DFT results

Q: What does PBE0-D3(BJ) on r2SCAN+rVV10 geometries give for the reaction Si-N + NH3 → Si-NH2 + H-N of one molecule with one Si-N bond in SiN:H (Si-rich, amorphous, H content 13 at.%, model Si52N56H16) (averaged over 3 representative bonds) (remark: the same calculation in r2SCAN+rVV10 missed its lab check on reaction energies; the glass is a bond-switching model; many such bonds gave no path; at some sites the attacked bond doesn't fully break; at some sites it includes a lasting rearrangement of the glass)?
A: The ΔEr with respect to the isolated gas molecule and the empty glass host (exothermic if < 0) is 1.43 eV.

Q: What does rev-vdW-DF2//r2SCAN+rVV10 give for the reaction MoF6 → MoF5* + F* (with one of the surface's O pulled off it and onto the Mo in the product's settled form) on a-HfO2 with 6.7 F/nm² (1.19 nm² periodic slab model) (remark: not checked against measurements; one patch of a glass that a learned potential made; the slab has a lower form)?
A: The reaction energy before product desorption, relative to the separated reactants, with the surface annealed is -1.87 eV.

Task: estimate the RPBE//rev-vdW-DF2 result for CH2NH(ads) → CHNH(ads) + H(ads) on IrAl(110) with mixed Al/Ir termination (remark: not checked against measurements).
Answer: ΔrE for separately adsorbed species -0.30 eV

Q: What does optB88-vdW//r2SCAN+rVV10 give for the reaction C3H9OSi* + H2 → C3H10OSi + H* at a full inhibitor layer of (dimethylamino)trimethylsilane (bound by SiMe3(NMe2) + H* → SiC3H9* + C2H7N; 3.0 per nm²) on hydroxylated monoclinic ZrO2(-111), with 4.5 bridging OH per nm² (1.33 nm² cell) (remark: r2SCAN+rVV10 missed its lab check on layers' densities and losses)?
A: The ΔE, separated reactants → adsorbed products is 1.04 eV, the ΔE_rxn (separated reactants → separated products) is 2.24 eV and the energy of desorption of the volatile product is 1.20 eV.

Task: estimate the r2SCAN+rVV10 result for the reaction C2H5O* + H2O → EtOH + OH* at a full inhibitor layer of ethanol (bound by EtOH → C2H5O* + ½ H2; 5.9 per nm²) on Mo(110) (clean surface) (1.54 nm² periodic slab model) (remark: this method missed its lab check on layers' densities and losses; the reference surface relaxed to a lower form).
Answer: ΔE, separated reactants → adsorbed products -0.66 eV, ΔE_rxn (separated reactants → separated products) 0.27 eV, reaction energy between isolated reactants and isolated products, surface annealed 0.09 eV and energy of desorption of the volatile product 0.93 eV

Task: estimate the optB88-vdW//r2SCAN+rVV10 result for the reaction [C4H10O3P]* + Ru(tmm)(CO)3 → [C4H10O3P]Ru(tmm)(CO)2* + CO (Ru(tmm)(CO)3 = tricarbonyl(trimethylenemethane)ruthenium) at a full inhibitor layer of butylphosphonic acid (bound by BuPO3H2 + H* → PC4H10O3* + H2; 5.1 per nm²), less one molecule per cell, on H-terminated Si(100)-(2×1), one H per surface dimer atom (1.18 nm² periodic slab model) (remark: not checked against measurements).
Answer: ΔE, separated reactants → adsorbed products 1.51 eV and ΔE_rxn (separated reactants → separated products) 1.25 eV

Q: What does HSE06-D3(BJ)//r2SCAN+rVV10 give for the reaction O-H* + Ru(PhEt)(Et-chd) → O-Ru(PhEt)(Et-chd·H)* (Ru(PhEt)(Et-chd) = (1-ethyl-1,4-cyclohexadiene)(ethylbenzene)ruthenium) at a full inhibitor layer of acetic acid (bound by AcOH + OH* → C2H3O2* + H2O; 3.4 per nm²), less one molecule per cell, on amorphous SiO2 with 4.1 OH/nm² (1.45 nm² periodic slab model) (remark: not checked against measurements; a spectator ligand has slipped on or left its metal; one patch of a glass that a learned potential made; the slab has a lower form)?
A: The ΔE, separated reactants → adsorbed products is 0.29 eV.

Task: estimate the RPBE//rev-vdW-DF2 result for the reaction RuO(acac)* → Ru(acac)* + O* on Ru(10-11) (acac: acetylacetonate) (remark: this method puts whole depositions too far uphill; close to its periodic image, so may depend on the cell's size).
Answer: ΔrE for separately adsorbed species -0.36 eV

Task: estimate the optB88-vdW//rev-vdW-DF2 result for Ti(CH3CH(CH3)O)(NH)* → Ti(NH)* + CH3CH(CH3)O* on the N/Ti-terminated TiN(100) surface (remark: this method puts whole depositions too far uphill).
Answer: ΔrE for separately adsorbed species 1.61 eV

Q: What does optB88-vdW//r2SCAN+rVV10 give for the reaction Ru(CO)3(tmm·H)* + H2 → Ru(CO)2(tmm·H)(H2)* + CO on amorphous TiO2 with 4.1 OH per nm², carrying the product of O-H* + Ru(tmm)(CO)3 → O-Ru(CO)3(tmm·H)* (1.46 nm² cell) (remark: not checked against measurements; one patch of a glass that a learned potential made)?
A: The ΔE, separated reactants → adsorbed products is 0.89 eV, the ΔE_rxn (separated reactants → separated products) is 1.11 eV and the energy of desorption of the volatile product is 0.22 eV.

Task: estimate the rev-vdW-DF2 result for the reaction CH3OH* → CH3* + OH* on Ru/Si-terminated CsCl-type RuSi(110) (remark: not checked against measurements).
Answer: ΔrE for separately adsorbed species -0.37 eV

Task: estimate the RPBE//rev-vdW-DF2 result for the reaction of adsorbed TiHBr3 with adsorbed H to give adsorbed TiBr3 and adsorbed H2 on Al-terminated γ-TiAl(110) (remark: this method puts whole depositions too far uphill; may include the slab's own magnetism).
Answer: ΔrE for separately adsorbed species 0.76 eV

Task: estimate the HSE06-D3(BJ)//r2SCAN+rVV10 result for the reaction Ru(EtCp)2 → Ru(EtCp)* + EtCp* (Ru(EtCp)2 = bis(ethylcyclopentadienyl)ruthenium) on bare a-Al2O3 (1.11 nm² periodic slab model) (remark: not checked against measurements; one patch of a glass that a learned potential made).
Answer: ΔE, separated reactants → adsorbed products 0.07 eV

Task: estimate the RPBE//r2SCAN+rVV10 result for the reaction As (adatom) + Si (top layer) → As (top layer) + Si (adatom) (an adatom's exchange into the top layer) on clean Si(001)-2x1 with its in-plane lattice constant changed by +3.0% (2.51 nm² simulation cell) (remark: not checked against measurements; a bare dimer is flat rather than buckled in some state; a structure isn't fully relaxed; its electronic state is in doubt; on this stretched face a flat dimer may be lower).
Answer: energy of the products relative to the reactants -0.18 eV

Task: estimate the r2SCAN+rVV10//rev-vdW-DF2 result for the reaction C2H6* → 2 CH3* on Ni-terminated δ-Ni2Si(100) (axes b < a < c) (remark: not checked against measurements).
Answer: ΔrE for separately adsorbed species 0.07 eV

Task: estimate the r2SCAN+rVV10//rev-vdW-DF2 result for *CH3NCH → *CH2NCH + *H on CoSi2(111) (Si-terminated) (remark: not checked against measurements).
Answer: ΔrE for separately adsorbed species 0.55 eV

Task: estimate the RPBE//rev-vdW-DF2 result for the reaction SiH2N(C(CH3)(NCH(CH3)2))(CH(CH3)2)* → SiHN(C(CH3)(NCH(CH3)2))(CH(CH3)2)* + H* on Cu(111) (remark: not checked against measurements).
Answer: ΔrE for separately adsorbed species 0.03 eV

Q: What does rev-vdW-DF2 give for the reaction SiO* → O* + Si* on Al/Rh-terminated RhAl(110) (remark: not checked against measurements)?
A: The ΔrE for separately adsorbed species is 0.45 eV.

Task: estimate the RPBE//rev-vdW-DF2 result for the dissociation of MoO2(HCl)(NH2)Cl* into MoO2(NH2)Cl* and HCl* on Mo/N-terminated β-Mo2N(001) (remark: this method puts whole depositions too far uphill).
Answer: ΔrE for separately adsorbed species 0.03 eV

Task: estimate the RPBE//rev-vdW-DF2 result for Ta(CH3)Cl4* dissociation to TaCl4* + CH3* on Al3Ta(110)-Al (remark: this method puts whole depositions too far uphill; the program warned about an electronic state).
Answer: ΔrE for separately adsorbed species -0.87 eV

Q: What does RPBE//r2SCAN+rVV10 give for the etch step Cl(g) → Cl (on its neighbour Si), with the surface's Ge-Si parted (the first reaction of Cl• near the Ge-Si dimer bond of (*Si)2(*SiCl)GeCl) on Cl-terminated Si0.5Ge0.5(100)-(2×1) surface with one Cl per dimer atom (bonded neighbors of one Si in the initial state: Cl (2.04 Å), Ge (2.38 Å), Ge (2.39 Å), Ge (2.46 Å), lateral cell area 1.22 nm²) (remark: not checked against measurements; a structure isn't fully relaxed; its electronic state is in doubt; one random arrangement of the alloy; without the halogen atom's spin-orbit coupling)?
A: The energy of reaction, separated reactants to product is -1.13 eV.

Task: estimate the rev-vdW-DF2 result for *Ir(CH2CHCH2) → *Ir(CH2CCH2) + *H over Ir(211) (remark: this method puts whole depositions too far uphill).
Answer: ΔrE for separately adsorbed species -0.18 eV

Task: estimate the optB88-vdW//rev-vdW-DF2 result for detachment of acac from BH2 in BH2OC(CH3)(CHC(CH3)(O))* on Rh(211), with both fragments remaining adsorbed (acac: acetylacetonate) (remark: not checked against measurements).
Answer: ΔrE for separately adsorbed species 0.07 eV

Task: estimate the r2SCAN+rVV10 result for the reaction [C2H5O]* + HfCl4 → Cl* + [C2H5O]HfCl3 at a full inhibitor layer of ethanol (bound by EtOH → C2H5O* + ½ H2; 5.4 per nm²) on Co(0001) (clean surface) (1.47 nm² periodic slab model) (remark: not checked against measurements).
Answer: ΔE, separated reactants → adsorbed products -1.02 eV and ΔE_rxn (separated reactants → separated products) -0.39 eV